{"compound": "fluorinated monoclinic HfO₂(001) with 7.6 × 10¹⁴ bridging F atoms/cm²", "system": "surface Hf atom (bonded to 4 O and 2 F, and to O of the adsorbate; 1.0 Å below the adsorbate-free surface's top heavy atom) beside intact adsorbed acetic acid, surface coverage 0.95 nm⁻²", "method": "PBEsol ΔSCF on r2SCAN+rVV10 geometries", "remark": "its lab check passed, but had no case like this; one of several forms of this termination; the surface is metastable, as it has a lower form; its calibration, in a metal, may not carry over; less sure for a transition metal in a compound", "Hf 4f7/2 binding energy (referenced to the vacuum level of the adsorbate-free surface, calibrated to one measured line) [eV]": 22.42}